- amorphous SiO$_{2}$ with 4.1 OH/nm², reaction O-H* + Hf(NMe2)4 → O-Hf(NMe2)3* + HNMe2 (Hf(NMe2)4 = tetrakis(dimethylamido)hafnium) at a full inhibitor layer of trimethoxy(phenyl)silane (bound by SiPh(OMe)3 + H* → SiC8H11O2* + CH4O; 2.1 per nm²), less one molecule per cell,, surface cell area 1.45 nm²: HSE06-D3(BJ)//r²SCAN+rVV10 (remark: not checked against measurements; a higher saddle may lie on the way; an unconfirmed saddle; one patch of a glass that a learned potential made; the reference layer relaxed to a lower form; the slab has a lower form) transition-state level, with the zero of energy at the separated reactants -0.83 eV, activation barrier from the adsorbed state 0.31 eV
- Al/Al(111), single adatom at an A-type step: transition-state theory on RPBE with r²SCAN+rVV10's prefactor (remark: the same calculation in r2SCAN+rVV10 missed its lab check on barriers; the prefactor is assumed, and may be tenfold off; only a scale, as the barrier is under 3 kT) exchange rate per path for step descent at 25 °C 4.5e+11 s⁻¹, exchange rate per path for step descent at 100 °C 6.3e+11 s⁻¹, exchange rate per path for step descent at 250 °C 9.4e+11 s⁻¹, exchange rate per path for step descent at 400 °C 1.2e+12 s⁻¹
- SiHI adsorbed on Si-terminated Mo5Si3(110): rev-vdW-DF2 nearest-neighbour Si_ads–Mo_surf distance 2.51 Å, adsorbate Si–H bond length 1.50 Å, adsorbate Si–I bond length 2.52 Å
- bare Ru(0001) surface, tricarbonyl(1,3-cyclohexadiene)ruthenium adsorbed on a full inhibitor layer of butanal (bound by butanal → C4H7O* + ½ H2; 3.8 per nm²), less one molecule per cell,, surface cell area 1.57 nm²: rev-vdW-DF2//r²SCAN+rVV10 (remark: not checked against measurements; it binds more strongly between the inhibitors; the inhibitors move aside, over an unknown barrier) energy of molecular adsorption, with negative values meaning bound -0.49 eV
- aqueous cleavage of the Si-O bond of SiF3-OSi(CH3)3 (a cluster model of a silylated oxide or low-k film) by water (helped by H3PO4), associative pathway, 3 additional explicit waters, etchant concentration 1 mol/L: ωB97M-V/SMD//B3LYP-D4 (remark: this method missed its lab check; the change with temperature is unreliable) largest free energy barrier at 80 °C measured from the reactants or any preceding minimum 68.3 kJ mol⁻¹, log10 of the Eyring rate constant per bond (s⁻¹) at 80 °C and 1 M etchant 2.8, largest free energy barrier at 160 °C measured from the reactants or any preceding minimum 86.4 kJ mol⁻¹, log10 of the Eyring rate constant per bond (s⁻¹) at 160 °C and 1 M etchant 2.5
- substitutional B at the Ti site 4.6 Å below the Si/Ti-terminated C54-TiSi$_{2}$(131) surface, indexed with a < b < c, B off-site after relaxation: BEEF-vdW on rescaled rev-vdW-DF2 geometries (remark: the same calculation in rev-vdW-DF2 missed its lab check on pure metals; metastable, as the impurity lies lower away from the site) B-on-Ti defect formation energy E$_{f}$ (chemical potentials: gas-phase BH$_{3}$ − 3/2 H$_{2}$ for B, elemental solid for Ti) 3.81 eV
- an adlayer of CH3CH(CH2)CH3 on Al-terminated Al3Ta(110), 1.4 nm² cell: rev-vdW-DF2 (remark: at best metastable in rev-vdW-DF2; may be far too high, as forms that rebuild the surface were set aside) WF at 6.5 per nm² 3.93 eV, average net Bader charge on each adsorbate at 6.5 nm^-2 -0.73 e
- Zn(C2H5)F adsorbed on Mo(110): rev-vdW-DF2 (remark: some starts fell apart, so it may be short-lived) ΔE$_{ZPE}$ upon adsorption -0.06 eV, net adsorbate charge (Bader partitioning of the electron density) -0.87 e, adsorption-induced work function change at a coverage of one adsorbate per 1.12 nm² -0.41 eV, wavenumber of the stiffest harmonic adsorbate mode 2995 cm^-1
- breaking of the Si-N bond in a cluster model of SiCN, Si(NH$_{2}$)$_{3}$-NHSi(CH$_{3}$)$_{3}$, on reaction with OH⁻ in the aqueous phase, associative pathway, 3 additional explicit waters, etchant concentration 1 mol/L: r²SCAN-D4/SMD//B3LYP-D4 (remark: this method missed its lab check) reactant-complex free energy at 25 °C, referenced to the free reactants 21.4 kJ mol⁻¹, Gibbs free energy of the first transition state (Si-O bond formation) relative to the separated reactants at 25 °C 69.5 kJ mol⁻¹, free energy of intermediate 1 (adduct) at 25 °C with respect to the separated reactants 41.6 kJ mol⁻¹, free energy of the hydrogen-transfer transition state TS2 with respect to the isolated reactants at 25 °C 56.7 kJ mol⁻¹, free energy of intermediate 2 (an adduct) with respect to the isolated reactants at 25 °C 44.7 kJ mol⁻¹, G$_{rel}$ of the product complex (25 °C, reference: infinitely separated reactants) -22.7 kJ mol⁻¹
- a-InGaZnO (In:Ga:Zn = 4:2:3), Ga atom (bonded to 4 O; to 5 O without the defect; 2.19 Å from the defect) at an O vacancy holding two H (charge +2; as one H on metal and a hydroxyl; the missing O was bonded to 2 In and 2 Ga; nearest metals Ga at 1.8 Å, Ga at 2.2 Å, In at 2.4 Å, In at 2.5 Å and Zn at 3.5 Å): r²SCAN (remark: such values missed their lab check; a learned potential made the glass) C_Q(⁷¹Ga) 25.4 MHz, quadrupolar asymmetry 0.38
- (010) 180° DW in polar Pca21-phase ZrO$_{2}$, with the tetragonal pattern kept and the polar layers shifted by half a cell: r²SCAN+rVV10 average bond length of Zr in the domain interior 2.160 Å, l$_{av}$(Zr), domain wall 2.195 Å, mean bond length l$_{av}$ of Zr at the top of the barrier to domain-wall motion 2.242 Å
- Al_Ga-H complex near the a-HfO$_{2}$/a-InGa$_{3}$Zn$_{2}$O$_{8}$ interface, 1.1 Å into the a-InGa$_{3}$Zn$_{2}$O$_{8}$ from interface 1: HSE (remark: one site in one model; not checked against measurements) binding energy (positive if bound) relative to interstitial H 4.9 Å into the amorphous InGa$_{3}$Zn$_{2}$O$_{8}$, Fermi level at the VBM of amorphous InGa$_{3}$Zn$_{2}$O$_{8}$ 0.03 eV, H binding energy relative to interstitial H 4.9 Å into a-InGa$_{3}$Zn$_{2}$O$_{8}$, positive if bound, E$_{F}$ at midgap of a-InGa$_{3}$Zn$_{2}$O$_{8}$ 0.03 eV, energy to release H to an interstitial site 4.9 Å into amorphous InGa$_{3}$Zn$_{2}$O$_{8}$, Fermi level at the CBM of amorphous InGa$_{3}$Zn$_{2}$O$_{8}$ 0.03 eV
- amorphous InGaZnO$_{4}$ (a-InGaZnO$_{4}$), H atom (neighbours Zn at 1.64 Å (which has 3 O), In at 2.08 Å (6 O); nearest O at 2.41 and 2.65 Å) at an O vacancy holding one H (charge -1; as H on metal; the missing O was bonded to 2 In, 1 Ga and 1 Zn; nearest metals In at 1.6 Å, In at 2.0 Å, Zn at 2.2 Å, Ga at 3.3 Å and Ga at 3.4 Å): LAK on r²SCAN geometries (remark: such values missed their lab check, which had only other elements; a learned potential made the glass; metals trap two of the electrons, and in HSE06 such forms are almost never as stable as charge +1) NQCC C_Q for ²H 0.074 MHz, quadrupolar asymmetry 0.07
- a-InGaZnO (In:Ga:Zn = 4:1:1), O atom (neighbours Ga at 1.88 Å (which has 5 O), Ga at 1.94 Å (5 O), Zn at 2.13 Å (6 O), In at 2.49 Å (6 O)), melt-quench model no. 2, without defects: LAK ΔSCF on r²SCAN geometries (remark: not checked against measurements; a learned potential made the glass) O 1s chemical shift in binding energy, referenced to the average of all O sites in the defect-free film -0.10 eV
- pre-reaction complex of the gas-phase protolysis TiF$_{4}$ + (CH$_{3}$)$_{3}$CNH$_{2}$ → Ti((CH$_{3}$)$_{3}$CNH)F$_{3}$ + HF, spin-zero state: ωB97M-V//ωB97X-D3(BJ) (remark: not checked against measurements) relative enthalpy ΔH at 298 K (isolated reactants taken as zero) -82.9 kJ mol⁻¹
- 4H-silicon carbide, Ir dopant on a Si site (IrSi), most favourable atomic arrangement for each defect charge: HSE (remark: not checked against measurements) change in defect formation energy at -1.5% volumetric strain under hydrostatic deformation, charge state +1, Fermi level at the VBM 121 meV, change in defect formation energy at +1.5% volumetric strain under hydrostatic deformation, charge state +1, Fermi level at the VBM -116 meV, formation enthalpy change of the defect in charge state +1 with -2% equibiaxial strain in the (001) plane, Fermi energy at the valence-band edge 374 meV, formation enthalpy change of the defect in charge state +1 with +2% equibiaxial strain in the (001) plane, Fermi energy at the valence-band edge -193 meV, change in defect formation energy at -1% strain under uniaxial stress along [100] for charge state +1, most favorable orientation, Fermi level at the VBM 124 meV, change in defect formation energy at +1% strain under uniaxial stress along [100] for charge state +1, most favorable orientation, Fermi level at the VBM -22 meV